Computed values

monoclinic Y2Sc2AlInAs6 (space group #10) / r²SCAN / mean atomic volume 22 Å3/atom
tetragonal CsRbFCl (space group #99) / GGA-PBE / formation energy from the elements -2.3 eV/atom
monoclinic ordered PbSe0.5Te0.5 (space group #6), (010) biaxial strain, ε = -3% / GGA-PBE (remark: doubtful: the gap is so narrow that the bands may be inverted) / reciprocal of the direction-averaged inverse hole effective mass 0.113 mₑ
Y2O3 (space group R-3c) / HSE03 / calculated smallest valence-to-conduction band gap at the same k-point 5.861 eV [lab value: Y2O3 (Ia-3): band gap 5.6 eV (approximate)]
Sb (space group Pm-3m) / LDA / average band velocity magnitude at E_F 16.21 10⁵ m/s
CoVO4 (space group Cmmm), -1% biaxial strain in the (100) plane / GGA-PBE / calculated band-gap energy 0.0 eV
Zr5AsPTe4 (space group R3m), +2% biaxial strain in the (0001) plane / PBE+D3(BJ) / density of electronic states g(E) within roughly 0.4 eV on either side of the Fermi level 0.374 states/eV per atom / strain energy per atom 7.588 meV atom⁻¹ / average in-plane stress (σ_xx + σ_yy)/2 (tensile > 0) 2.575 GPa
TaWN2 (space group Pmm2), +2% biaxial strain in the (010) plane / GGA-PBE / calculated band-gap energy 0.0 eV